Simulation summary

r2SCAN gives an O atom (bonded to 3 In; 3.48 Å from the defect) at interstitial H (charge +1; as a hydroxyl; nearest metals In at 2.5 Å, In at 2.6 Å, In at 2.7 Å, In at 2.8 Å and Zn at 2.9 Å) in amorphous In-Zn oxide (In:Zn = 5:1) (remark: such values missed their lab check; a learned potential made the glass) a ¹⁷O quadrupolar coupling constant C_Q of 5.26 MHz and an EFG asymmetry parameter η of 0.33.

r²SCAN+rVV10 gives a loss peak (mostly the antisymmetric N-H stretch of weakly hydrogen-bonded NH2 bonded to Si) in the infrared difference spectrum (after less before, reacting groups only, field normal to the surface, 20 cm-1 line width) of the step N-H* + SiHCl3 → N-SiHCl2* + HCl on (0001) surface of β-Si<sub>3</sub>N<sub>4</sub> bearing 6.0 NH<sub>2</sub> and 6.0 NH per square nanometer (in-plane cell area of 1.5 nm²) (remark: not checked against measurements; the product may have lower forms) a loss of infrared intensity per cell, expressed as that of a single line of equal height of 3.7 km/mol.